* CdTe(110)/ThNiSn(110) heterointerface: r2SCAN+rVV10 with HSE06 band edges valence offset (film less substrate) -0.87 eV, conduction offset (film less substrate) 0.19 eV
* β-AlGaO3/β-(AlxGa1−x)2O3 (x = 0.375) heterostructure grown on β-Al0.25Ga1.75O3(010): a dielectric-dependent hybrid + SOC electron barrier from the first layer into the second -0.322 eV, computed first layer's gap 6.194 eV, computed second layer's gap 5.848 eV
* HfPb deposited on ZrO2: r2SCAN with HSE06 band edges (remark: a learned potential made the glass; doubtful) hole barrier 4.269 eV
* In0.625Al0.375P/Al0.0625Ga0.9375As on In0.0625Ga0.9375As(001): HSE06 + SOC electron barrier from the first layer into the second -0.310 eV, hole barrier from the first layer into the second -0.602 eV, computed first layer's gap 2.228 eV, computed second layer's gap 1.316 eV
* film of CuAlTe2(110) on GaSb(110): r2SCAN+rVV10 work of separation 1.13 J/m², shortest distance across 2.51 Å, interface dipole 0.10 eV
* Ta3N5(110)/BiTaO4(010) heterointerface: r2SCAN+rVV10 with HSE06 band edges valence offset (film less substrate) 1.36 eV, conduction offset (film less substrate) -0.62 eV
* 6H-SiC(0001)–ScB2 interface: r2SCAN with HSE06 band edges (remark: this method failed its lab check) electron barrier 0.97 eV, hole barrier 1.94 eV
* PtS2(0001)/PtO2(010) heterointerface: r2SCAN+rVV10 with HSE06 band edges valence offset (film less substrate) 0.68 eV, conduction offset (film less substrate) -0.24 eV
* P63/mcm Ti5Si3(0001) on I4/mmm TaNi2(110): r2SCAN+rVV10 work of separation 4.30 J/m², shortest distance across 2.24 Å, contact potential -0.49 eV
* film of fcc Co(111) on BaF2(111): r2SCAN+rVV10 (remark: this method failed a lab check: work of separation) work of separation 0.64 J/m²
* Mn_Al or Mn_Ga at the Al0.25Ga0.75As/GaAs(001) interface, 1.56×10¹⁴ per cm²: HSE06 hybrid DFT energy relative to the main interface site (in place of Ga, in the interior of GaAs) -0.02 eV, energy relative to the main interface site (in place of Ga, in the third atomic layer of GaAs) 0.00 eV, energy relative to the main interface site (in place of Ga, in the first atomic layer of GaAs) 0.00 eV, energy relative to the main interface site (in place of Ga, in the interior of Al0.25Ga0.75As) 0.02 eV
* crystalline Ta3ZrC4 deposited on ZrO2, with 4.5 O/nm² at the interface: r2SCAN meta-GGA (remark: a learned potential made the glass; this method failed its lab check) effective work function 3.669 eV
* O-terminated diamond(100)–ZrNi interface: r2SCAN meta-GGA interface energy -5.26 J/m²
* Sb2Se3(100)/cubic CdS(110) heterointerface: r2SCAN+rVV10 with HSE06 band edges valence offset (film less substrate) 0.59 eV, conduction offset (film less substrate) -0.17 eV; vs expt.: the interface of CdS with Sb2Se3: conduction band offset = 0.01 eV (Sb2Se3's edge is the higher, film, from valence band offset and separately derived band gaps, HAXPES Kraut method)
* film of LaS(100) on tetragonal MoO2(100): r2SCAN+rVV10 work of separation 1.93 J/m², shortest distance across 2.17 Å, contact potential -4.14 eV
* crystalline MoTa deposited on Al2O3, with 2 O/nm² at the interface: r2SCAN meta-GGA (remark: a learned potential made the glass; this method failed its lab check) effective work function 3.958 eV